Within GGA-PBEsol, InBiTe2 (#160) is found to have a K0 of 31 GPa.
Within GGA-PBEsol, Li3Hg2In3S8 (#81) is found to have a K0 of 44 GPa.
Ti2MoWAg6Al6 (Fmmm) was studied in GGA-PBEsol, where its K0 equals 130 GPa.
Within GGA-PBEsol, Fe4IrAl5 (P4/mmm) is found to have a K0 of 201 GPa.
Co2Ag3Cu3 (#166) was studied in PET-OMat-S (machine-learned potential), where its K0 equals 125 GPa.
Within GGA-PBEsol, In4GaTe4Se (Imm2) is found to have a K0 of 50 GPa.
Within r²SCAN, Cr3Si-type V3Pt is found to have a K0 of 236 GPa.
Fe6Pt2PdNi (P4mm) was studied in GGA-PBEsol, where its K0 equals 213 GPa.
TaPt2Pd (#59) was studied in GGA-PBEsol, where its K0 equals 277 GPa.
V4InC2As (#187) was studied in GGA-PBEsol, where its K0 equals 189 GPa.
Within MACE-MPA-0 (machine-learned potential), La4IrRh3Au2 (#8) is found to have a K0 of 81 GPa.
Zn3Al (#166) was studied in SevenNet-0 (machine-learned potential), where its K0 equals 73 GPa.
Within PET-OMat-S (machine-learned potential), ZrIrPdAl (#216) is found to have a K0 of 172 GPa.
Within GGA-PBEsol, SrPb2F6 (#71) is found to have a K0 of 75 GPa.
Within r²SCAN, InGaSSe (#10) (remark: doubtful: it relaxed to a cell whose proportions differ from the given one's by over 8%) is found to have a K0 of 26 GPa.
LaNi2Ga5 (#71) was studied in GGA-PBEsol, where its K0 equals 102 GPa.
Hf2ZrO (#52) was studied in SevenNet-l3i5 (machine-learned potential), where its K0 equals 126 GPa.
Mn4Co8Zn3In (Pm-3m) was studied in r²SCAN (remark: doubtful), where its K0 equals 128 GPa.
Within GGA-PBEsol, HfMoSb (#139) is found to have a K0 of 110 GPa.
W5Cr (C2/m) was studied in MACE-MPA-0 (machine-learned potential), where its K0 equals 350 GPa.
Ta5Fe (#123) was studied in EAM (force field), where its K0 equals 173 GPa.
Na2YScSe4 (#10) was studied in PET-OMAD-S (machine-learned potential), where its K0 equals 42 GPa.
Ti5FeN6 (#12) was studied in GGA-PBEsol (remark: not the ground state), where its K0 equals 286 GPa.
ScPdIn2 (#12) was studied in PET-MAD-S 1.6 (machine-learned potential), where its K0 equals 71 GPa.
ZrTi3Pt4Pd8 (#139) was studied in GGA-PBEsol, where its K0 equals 224 GPa.
Within GGA-PBEsol, Y2SnN (#194) is found to have a K0 of 101 GPa.
Cd2Sn2Bi3Sb (#5) was studied in PET-MAD-S 1.6 (machine-learned potential), where its K0 equals 38 GPa.
PtTeSeS3 (P-1) was studied in r²SCAN+rVV10, where its K0 equals 36 GPa.
CoNi3Cu4 (#42) was studied in PET-OMat-S (machine-learned potential), where its K0 equals 172 GPa.
Mn3FeB2C2 (#6) was studied in GGA-PBEsol, where its K0 equals 329 GPa.
Sc4NbCo5 (#123) was studied in PET-OMat-S (machine-learned potential), where its K0 equals 117 GPa.
LaAgSi (#63) was studied in PET-OMAD-S (machine-learned potential), where its K0 equals 78 GPa.